At the a collision-limit estimate on PBE0-D3(BJ) level, the gas-phase reaction [Be(OMe)2]2 → 2 Be(OMe)2 (remark: not checked against measurements) shows an upper limit of log10 k∞ (k∞ in s⁻¹) at 200 °C of -4.1, an upper limit of log10 k∞ (k∞ in s⁻¹) at 300 °C of 0.4 and an upper limit of log10 k∞ (k∞ in s⁻¹) at 400 °C of 3.5.

At the HSE06 level, extra O atom at an interstitial site near the amorphous SiO2/amorphous InGaZnO4 interface (1.1 Å deep in the amorphous InGaZnO4 measured from interface #2, number of bonds: 3 to In for charge +2 e, 1 to Ga and 2 to Zn for charge -2 e) (remark: one site in one model; this method missed its lab check) shows an isotropic 17O hyperfine parameter at the most spin-polarized atom in charge state -1 of -83.7 MHz.

At the ωB97M(2)//PBE0-D3(BJ) level, the gas-phase reaction MgCp(SMe) → MgCp + SMe (remark: not checked against measurements) shows a bond dissociation enthalpy at 298 K of 306.9 kJ/mol.

At the B2GP-PLYP-D3(BJ)//ωB97X-D3(BJ) level, the dipolar dissociation (DD) channel e⁻ + GeOBr2 → O⁻ + [GeBr2]⁺ + e⁻ (gas phase) (remark: not checked against measurements) shows a thermochemical threshold at 0 K of 11.64 eV.

At the PBEsol on HSE06+D3(BJ) geometries level, interstitial H (charge +1; 0.2 Å into the amorphous HfO2 from the interface; nearest its centre are H at 0.0 Å, O at 1.0 Å and S at 2.0 Å) in a stack of amorphous HfO2 on monolayer MoS2 (remark: atoms' shifts narrowly missed their lab check; one small model of the interface) shows an O 1s ΔBE due to the defect (initial state, single atom, r = 1.0 Å from the defect centre) of 1.68 eV, a S 2p ΔBE due to the defect (initial state, single atom, r = 2.0 Å from the defect centre) of 0.31 eV, a defect-induced Hf 4f core-level binding energy shift (initial-state approximation, single atom at 2.7 Å from the defect centre, lower-valued of 2 groups there) of 0.44 eV, a defect-induced ΔEB(Hf 4f) (initial state, one atom 2.7 Å from the defect center, higher of 2 distinct values there) of 0.53 eV, a S 2p ΔBE due to the defect (initial state, single atom, r = 2.9 Å from the defect centre) of 0.15 eV and a S 2p ΔBE due to the defect (initial state, single atom, r = 3.0 Å from the defect centre) of 0.15 eV.

According to transition-state theory on r2SCAN+rVV10, the reaction Ru(PhEt)(Et-chd) → C16H21Ru* + H* (by C-H scission; Ru(PhEt)(Et-chd) = (1-ethyl-1,4-cyclohexadiene)(ethylbenzene)ruthenium) on bare Mo(110) (1.12 nm² cell, gas at 10 Pa) (remark: this method missed its lab check on sticking probabilities; crowded by its periodic images) has a log10 of the reverse rate constant in s⁻¹ at 250 °C of 5.7 and a log10 of the reactive sticking probability at 250 °C of 0.0.

According to r2SCAN + transition-state theory with r2SCAN vibrations, Hf2Si in I4/mcm (stoichiometric compound) (remark: this method missed its lab check on diffusion in compounds; a lower path may exist) has an Ea of Hf net-transport diffusivity (not tracer) at 300 °C, ∥ c of 5.98 eV, a log₁₀ of the c-axis Hf diffusivity for net mass transport (not the tracer diffusivity) in cm²/s at 100 °C of -81.2, a log₁₀ of the c-axis Hf diffusivity for net mass transport (not the tracer diffusivity) in cm²/s at 300 °C of -53.0, a log₁₀ of the c-axis Hf diffusivity for net mass transport (not the tracer diffusivity) in cm²/s at 400 °C of -45.2, a c-axis diffusion prefactor D0 for net mass transport of Hf (non-tracer) of 0.4 cm²/s and a Va of D_Hf parallel to the c-axis (net-transport diffusivity, not tracer) of 1.19 atomic volumes.

At the TASK level, interstitial H near the interface of amorphous Al2O3 on β-Ga2O3(-201) (1.1 Å from interface 2 in a-Al2O3, bonded to 1 O for q = +1 and to 1 Ga for q = -1) (remark: one site in one model; a metastable level in HSE06; the H stays a proton, with its electrons on the stack's own atoms; the same calculation in HSE06 missed its lab check) shows an E(0/-1) − EV(β-Ga2O3) of 1.43 eV.

At the ωB97M-V//ωB97X-D3(BJ) level, gaseous ReBr2⁻ (anion of: rhenium dibromide) shows a multiplicity of the most stable spin state of 5.

At the r2SCAN+rVV10 level, the reaction O-MoOCl3* + H2O + H2O → O-MoOCl2(OH)* + HCl + H2O (co-reactant's ligand exchange; following O-H* + MoOCl4 → O-MoOCl3* + HCl; the grafted Mo is bonded to one O of the surface) on α-cristobalite SiO2(101) terminated by 4.9 non-geminal single silanol groups per nm² (surface cell area 1.63 nm²) shows a zero-point correction to the co-adsorption energy of both molecules before reaction of 0.23 eV and a ΔE_ZPE of the overall reaction, from separated reactants to separated products of -0.07 eV.

According to r2SCAN+rVV10, the reaction Ru(tmm)(CO)3 → RuC7H6O3* (in which its C bonds to the surface's N; Ru(tmm)(CO)3 = tricarbonyl(trimethylenemethane)ruthenium) on clean TiN (100) facet (1.16 nm² surface unit cell) (remark: not checked against measurements) has a reaction energy from the separated reactants to the adsorbed products of -1.32 eV.

According to PBEsol (partly with r2SCAN force constants) + T-matrix and Boltzmann transport, an As_O center in bixbyite In2O3 in Ia-3 (charge state +1, off-center As, free-carrier scattering neglected, defect concentration 1×10²⁰ cm⁻³) (remark: the same calculation in r2SCAN missed its lab check on dopants that give free carriers; the defect's scattering is probably a little low) has a lattice thermal conductivity at room temperature with defect scattering from force-constant changes only of 9.52 W/(m·K).